{"formula": "CaCuSn2", "sg": "P21/m", "xc": "r²SCAN", "calculated SOC-corrected band gap [eV]": 0.00}
{"formula": "Tl2AgZnF6", "sg": "I4/mmm", "xc": "r²SCAN", "me* [m0]": 2.40}
{"formula": "Sc2CoPt", "sg": "Fm-3m", "xc": "r²SCAN", "Sc-3d N(EF) per eV per Sc atom": 0.31, "Co-3d N(EF) per eV per Co atom": 0.097, "Pt-5d N(EF) per eV per Pt atom": 0.073}
{"formula": "Na5InI6", "sg": "C2/m", "xc": "r²SCAN+rVV10", "enthalpy of formation [eV atom⁻¹]": -1.29}